formula  system  theory  remark  result
amorphous In-Ga-Zn-O (In:Ga:Zn = 2:2:1)  Ga atom (bonded to 4 O at 1.82 to 1.97 Å), quenched structure 4, no defects  r2SCAN  such values missed their lab check; a learned potential made the glass  C_Q (e²qQ/h) of ⁷¹Ga 31.0 MHz; asymmetry parameter of the nuclear quadrupole interaction 0.70
(Al + F)-doped rutile TiO₂ (8-f.u. cell, 1 Ti replaced with Al, 1 O replaced with F)  coherent epitaxial (110) film on MoO₂, most stable of the arrangements tested, P1 structure  r2SCAN+rVV10  not checked against measurements  mean Al–X distance (X = bonded atom) 1.856 angstrom; d_min of Al bonds 1.821 angstrom; CN_eff(Al) 5.2; greatest distance of any Al atom from its ideal site 0.16 angstrom; mean Ti–X distance (X = bonded atom) 1.915 angstrom; d_min of Ti bonds 1.800 angstrom
the aqueous cleavage of the Ge-O bond of Ge(OH)3-OSiH3 (a cluster model of SiGe's oxide) by Cl⁻  3 further explicit waters, etchant at 1 mol/L, associative path  B3LYP-D4/C-PCM  this method missed its lab check  Gibbs energy change at 25 °C on going from the structure at the foot of the ωB97M-V barrier to the one at its top 71.7 kJ/mol
ferroelectric orthorhombic hafnium(IV) oxide  oxygen divacancy (V_{O}–V_{O}), lowest-energy configuration for each charge state  DD-r2SCAN  the pair may not be bound; not checked against measurements  minimum eigenvalue of the elastic dipole tensor P(q = +4), electron chemical potential at the VBM (positive for a defect that expands the host) -6.3 eV; second-largest principal value of the elastic dipole tensor Pij at q = +4 with the Fermi level at the valence band edge (positive sign for expansion) -1.1 eV; highest elastic dipole principal value for the defect with charge +4, Fermi level at the top of the valence band (expansion positive) 6.9 eV
free pair of neutral hydrogen and indium atoms  lowest state found, a positive value means In is the positive end of the dipole  scalar-relativistic r2SCAN  -  permanent dipole moment (PDM) at R = 1.2 Å -1.85 D; permanent dipole moment (PDM) at R = 1.3 Å -1.54 D; permanent dipole moment (PDM) at R = 1.4 Å -1.17 D
a-GaZnO (Ga:Zn = 2:1)  Ga atom (bonded to 4 O at 1.84 to 1.87 Å), quenched structure 1, no defects  LAK on r2SCAN geometries  such values missed their lab check; a learned potential made the glass  C_Q (e²qQ/h) of ⁷¹Ga 19.5 MHz
elementary step CH₃NHCHC* + * → CH₂NHCHC* + H* on Ni(111)  -  RPBE//rev-vdW-DF2  not checked against measurements  reaction energy relative to isolated adsorbed species, without coadsorbate interactions 0.25 eV
reaction Rh(acac)(CO)2* + O* → Rh(acac)(CO)* + CO2* on Rh(211)  acac: acetylacetonate  optB88-vdW//rev-vdW-DF2  this method puts whole depositions too far uphill  reaction energy relative to isolated adsorbed species, without coadsorbate interactions 0.45 eV
monoclinic gallium sesquioxide  N-Sn pair (N_{O}–Sn_{Ga}), charge 0, on the O site with 4 Ga at 1.87 to 2.07 Å and the Ga site with 6 O at 1.94 to 2.07 Å, atom: Sn with 5 O at 2.04 to 2.14 Å and 1 N at 2.06 Å, part of the defect  HSE06 ΔSCF on r2SCAN geometries  such values missed their lab check, which had only other elements  Sn 3d core-level binding energy shift relative to substitutional Sn on the Ga site in charge state +1 -0.87 eV
single Be atom inserted into an amorphous SiCN:H network with 39 at.% H  net charge +1, Fermi energy at midgap, cell average over ground-state sites  r2SCAN  not checked against measurements; the glass is a bond-switching model; charge or spin leaves the guest in some cells  E_sol vs. bulk Be 1.33 eV; solution energy relative to an isolated Be atom -2.46 eV
F_i in a-InGaZnO₄  at a site where it rests at charge -1 as a fluoride ion, with F bonded to Ga at 2.06 Å, Ga at 2.23 Å, In at 2.24 Å, In at 2.61 Å, Fermi level at the conduction band minimum, against ½F2  r2SCAN  a learned potential made the glass; not checked against measurements; one site in one model  charged-state formation energy (q = -1) -2.86 eV
interfacial Nb at coincident Mo(110)/TiN(001)  one solute atom per 0.84 nm², with TiN strained -1.9% and -4.1% to fit a 12:10 surface-cell match at 26.2° rotation  r2SCAN  not checked against measurements; an idealized interface, with no sites tried inside the TiN; may not be fully relaxed; the fracture surfaces are metastable  free-surface segregation energy of a solute from a substitutional site in bulk Mo to the TiN fracture surface (negative if bound) 4.28 eV
wurtzite GaN with 12.5% Zn and 12.5% Ti on the cation sublattice  zero external stress, random alloy modelled by one Ga₃₆Zn₆Ti₆N₄₈ SQS  LDA  not checked against measurements  a-axis lattice parameter 3.177 angstrom; c 5.135 angstrom
the reaction CCCCO* → CCC* + CO* on Mo(110)  -  rev-vdW-DF2  not checked against measurements  reaction energy relative to isolated adsorbed species, without coadsorbate interactions -0.42 eV
a-GaZnO (Ga:Zn = 1:2)  O atom (bonded to 1 Ga and 3 Zn; 2.73 Å from the defect) at interstitial H (charge +1; as a hydroxyl; nearest metals Ga at 2.4 Å, Zn at 2.4 Å, Zn at 2.4 Å, Zn at 2.7 Å and Zn at 2.9 Å)  r2SCAN  such values missed their lab check; a learned potential made the glass; includes a lasting rearrangement of the glass  ¹⁷O quadrupolar coupling constant C_Q 3.55 MHz; asymmetry parameter of the nuclear quadrupole interaction 0.81
(0001)-oriented ruthenium with a clean surface  etch step CH3Cl(g) → CH3 (on 3 Ru) + Cl (on 3 Ru) (CH3Cl breaking its C-Cl bond), 1.01 nm^2 surface supercell  r2SCAN+rVV10  -  Bader charge on the reacting C atom in the transition state -0.09 e; Bader charge on the reacting Cl atom in the transition state -0.29 e